DFT results

compound	space group	theory	result
Sn4TeSe4	I4/m, #87	r2SCAN+rVV10	mean Bader basin volume (Sn) 22.0 Å³; mean Bader basin volume (Te) 42.4 Å³; mean Bader basin volume (Se) 31.0 Å³
Mg16WAl12	R3m, #160	r²SCAN	mean Bader basin volume (Mg) 7.8 Å³; mean Bader basin volume (W) 37.4 Å³; mean Bader basin volume (Al) 33.0 Å³
ordered RhSn0.5Ge0.5	Pmmn, #59	r²SCAN	mean Bader basin volume (Rh) 18.0 Å³; mean Bader basin volume (Sn) 19.0 Å³; mean Bader basin volume (Ge) 13.7 Å³
CuVF6	I4/mmm, #139	r²SCAN	mean Bader basin volume (Cu) 8.9 Å³; mean Bader basin volume (V) 6.5 Å³; mean Bader basin volume (F) 14.9 Å³